{"formula": "C14H12O3N4", "sg": "P21", "case": "gap: HSE06, wavelength: 589, thickness: 500", "xc": "an independent-particle absorption spectrum (r2SCAN+D4, shifted to HSE06's gap)", "calculated absorption onset offset E_onset − Eg [eV]": 0.13, "real refractive index (589 nm)": 2.11, "birefringence at 589 nm": 0.844}
{"formula": "Sn₂TiO₆", "sg": "P4₂/mnm", "case": "gap: G0W0, wavelength: 589, thickness: 500", "xc": "an independent-particle absorption spectrum (r2SCAN, shifted to G0W0's gap)", "calculated absorption onset offset E_onset − Eg [eV]": 0.87, "real refractive index (589 nm)": 2.09, "birefringence at 589 nm": 0.119}